Simulation summary

crystal & symmetry & method & result \\
\hline
Ga₂InSc₂ & P4/mbm, #127 & r²SCAN & elastic constant (C11) 151 GPa; elastic constant (C12) 53.4 GPa; elastic constant (C13) 55.3 GPa; elastic constant (C33) 127 GPa; elastic constant (C44) 71.5 GPa; elastic constant (C66) 48.5 GPa \\
Al₂Ag₂Mg & C2/m, #12 & r²SCAN & elastic constant (C44) 38.7 GPa; elastic constant (C55) 17.2 GPa; elastic constant (C66) 48.0 GPa; elastic constant (C15) 25.9 GPa; elastic constant (C25) -0.2 GPa; elastic constant (C35) -11.4 GPa \\
trivanadium heptoxide (V₃O₇) & C2/c, #15 & r²SCAN+U & elastic constant (C44) 54.9 GPa; elastic constant (C55) 33.7 GPa; elastic constant (C66) 47.1 GPa; elastic constant (C15) -9.7 GPa; elastic constant (C25) -20.8 GPa; elastic constant (C35) -19.9 GPa \\
AlZnZr₃ & Cmcm, #63 & r²SCAN & elastic constant (C11) 159 GPa; elastic constant (C12) 101 GPa; elastic constant (C13) 65.3 GPa; elastic constant (C22) 117 GPa; elastic constant (C23) 101 GPa; elastic constant (C33) 158 GPa \\